First-principles data

We ran HSE06 hybrid DFT on niobium at the hafnium position adjacent to lutetium at the hafnium position in monoclinic HfO₂ in P2₁/c (charge -1, spin 1/2, about C1 symmetry, nucleus: Hf with 7 O at 2.04 to 2.24 Å, 3.41 Å from the atom with the most spin) and found that its integrated spin magnetization in the atom's Voronoi volume is 0.005 electrons and its Nd↑ − Nd↓ in the atom's PAW sphere is 0.005 electrons.
When the Ni adatom on freestanding monolayer β-antimonene is calculated with dielectric-dependent range-separated hybrid r²SCAN (remark: depends on the cell's size; such values missed their lab check), the E(+1/0) - E_VBM is 0.27 eV, the donor ionization energy (+1/0) is 2.26 eV and the (+1/0) transition level referenced to vacuum is -5.36 eV.
We ran r2SCAN meta-GGA on an O atom (bonded to 4 In at 2.11 to 2.35 Å) in amorphous In-Zn mixed oxide with a molar In-to-Zn ratio of 5:1 (quenched structure 3, no defects) (remark: such values missed their lab check; a learned potential made the glass) and found that its NQCC C_Q for ¹⁷O is 2.77 MHz and its ηQ is 0.52.
We ran r²SCAN+rVV10 on the etch step *NH2 + *NH → *N + NH3(g) (NH3 forming from NH2 and a neighbouring NH; once the site has reacted with 3 HF) on clean TiN(100) slab (periodic surface cell, 1.16 nm² in area) (remark: the initial surface may have a lower form; the reference surface relaxed to a lower form) and found that its ZPE correction to the reaction energy with products fully separated is -0.08 eV.
When missing O atom with Cl added, near the boundary of amorphous HfO₂ on amorphous SiO₂ (1.2 Å into the a-HfO₂ from interface 1) is calculated with r2SCAN meta-GGA (remark: one site in one model; shallow levels aren't counted; includes a wider rearrangement of the stack), the equilibrium trap charge state with EF at Ev of a-HfO₂ is 1 e and the stable defect charge for the Fermi level at the bottom of the conduction band of amorphous HfO₂ is -1 e.
We ran RPBE on a threefold-coordinated Si with two C and one N neighbours and an unpaired dangling bond, near the nitrided SiO₂/4H-SiC(112̄0) interface (0.6 Å into the 4H-SiC from interface 1, total charge 0, reaction: Si-H + NH3 → Si-NH2 + H2) (remark: one path at one site in one model; the bonds that change differ from those named; not checked against measurements) and found that its ΔE‡ (forward) is 0.81 eV, its reverse activation energy is 1.39 eV and its reaction energy, ΔE is -0.58 eV.
We ran RPBE on r²SCAN+rVV10 geometries on a zero-bias MIM junction of FE Hf₀.₅Zr₀.₅O₂(001) (Pca2_1) with Mo(110) on both sides (8 cation planes thick, ordered alloy, bcc Mo strained to fit the film, abrupt single-domain model, polarization counted from cubic fluorite, with Ta in place of all the outermost cations and 1/2 O added for each outermost cation at its top interface, polarized toward the top interface) (remark: not checked against measurements) and found that its Δ(E_CBM − EF) at the top interface relative to the stoichiometric termination is -0.15 eV.
We ran r²SCAN+rVV10 on the reaction Ti-O + HBr → Ti-Br + H-O of one molecule with one Ti-O bond in amorphous TiO2 (at one 2.08 Å bond picked for a low transition state and for a low product, with the attacked Ti bonded to 5 O, and the leaving O to 2 Ti at an angle of 143° to the bond) (remark: this method missed its lab check on reaction energies; a learned potential made the glass; other bonds change too; the search is unsure in glasses with a metal; the molecule falls apart with no barrier; the attacked bond doesn't fully break) and found that its reaction free energy ΔG (T = 25 °C, p = 1 bar for each gas) is 0.08 eV, its reaction free energy ΔG (T = 400 °C, p = 1 bar for each gas) is 0.67 eV and its reaction free energy ΔG (T = 900 °C, p = 1 bar for each gas) is 1.42 eV.
When Ca/Hf co-substituted wurtzite AlN with cation-site fractions of 8.33% Ca and 8.33% Hf (Al₄₀Ca₄Hf₄N₄₈ SQS (one configuration), (0001) film strained biaxially by -3%, homogeneous +P to -P or reverse switching through the layered hexagonal structure) is calculated with DFT (PBEsol) (remark: not checked against measurements), the barrier height for polarization switching is 552.1 meV per formula unit, the energy difference between the reversed and initial states at fixed dopant positions is 17.3 meV per formula unit and the c-axis spontaneous polarization, half the polarization change on switching is 138.0 μC/cm².
When the second transition state in the aqueous cleavage of the Zr-O bond of Zr(OH)2F-OZr(OH)3 (a cluster model of ZrO2) by HF (3 further explicit waters, etchant at 1 mol/L, a path on which the metal first binds the new group; at this point: 2 H transfers) is calculated with B3LYP-D4/C-PCM, the Zr–O(leaving group) distance is 2.023 Å and the imag. freq. (abs. value) is 686 cm⁻¹.
When silicon at the aluminum position adjacent to sulfur at the nitrogen position in wurtzite AlN in P6₃mc (charge +1, spin 1/2, about Cs symmetry, nucleus: N with 1 Si at 1.78 Å and 3 Al at 1.93 Å, 1.78 Å from the atom with the most spin) is calculated with HSE06 hybrid DFT, the ¹⁴N A-tensor eigenvalue of smallest magnitude is 25.4 MHz, the ¹⁴N A-tensor eigenvalue of intermediate magnitude is 25.6 MHz, the ¹⁴N HFC tensor principal value of greatest magnitude is 31.3 MHz and the core-polarization contribution to the ¹⁴N isotropic hyperfine coupling constant is -1.16 MHz.
When α-Ga₂O₃ (R-3c) containing 1.3×10²¹ cm⁻³ substitutional Sn on Ga sites (3.12% site fraction) (neutral dopants in a periodic supercell, undoped r2SCAN lattice parameters, without SOC) is calculated with HSE06 on r²SCAN geometries (remark: this method missed its lab check), the calculated energy gap change due to doping, between the band edges of host character is -0.192 eV.
When a Ga atom (bonded to 5 O; 3.96 Å from the defect) at an O vacancy (charge 0; the missing O was bonded to 3 Ga; nearest metals Ga at 1.2 Å, Ga at 1.7 Å, Ga at 2.6 Å, Ga at 3.1 Å and Ga at 3.1 Å) in amorphous Ga-Zn mixed oxide with a molar Ga-to-Zn ratio of 5:1 is calculated with r2SCAN meta-GGA (remark: such values missed their lab check; a learned potential made the glass; includes a lasting rearrangement of the glass), the nuclear quadrupole coupling constant C_Q of ⁷¹Ga is -18.6 MHz and the ηQ is 0.82.
When the first intermediate of Ga–As bond scission in Ga(OH)₂(H₂O)-AsH₂ (GaAs cluster model) by HF in water (no further explicit waters, etchant at 1 mol/L, a path on which the metal first binds the new group; at this point: with the bond whole and a new group other than water on the metal) is calculated with ωB97M-V/SMD//B3LYP-D4, the Wiberg bond index of the Ga–As bond to the leaving group is 0.99, the IAO atomic charge at the Ga centre is 1.12 e, the leaving-arsenic IAO charge is -0.11 e and the Wiberg bond index of the newly formed Ga–F bond is 0.55.
We ran HSE06 + transition-state theory with r²SCAN prefactors on fluorine substituting for oxygen in amorphous indium gallium oxide with In:Ga = 1:2 (averaged over sites) (remark: a learned potential made the glass; not checked against measurements; a lower hop is often missed; one hop doesn't show how mobile it is) and found that its log10 of the F jump frequency per second via the lowest-barrier path, q = +1, at 100 °C is -10.2, its log10 of the F jump frequency per second via the lowest-barrier path, q = +1, at 250 °C is -3.5 and its log10 of the F jump frequency per second via the lowest-barrier path, q = +1, at 400 °C is 0.2.
We ran HSE06 hybrid DFT on substitutional cadmium in diamond-cubic Ge (at the measured lattice, charge -1, spin 1/2, about Cs symmetry, nucleus: Ge with 3 Ge at 2.42 to 2.43 Å and 1 Cd at 2.58 Å, with the most spin) (remark: probably depends on the cell's size; sensitive to the k-mesh) and found that its integrated spin magnetization in the atom's Voronoi volume is 0.209 electrons, its l = 0 projected spin population in the atom's PAW sphere is 0.011 electrons, its site-projected net spin of p character (PAW sphere) is 0.116 electrons and its Nd↑ − Nd↓ in the atom's PAW sphere is 0.001 electrons.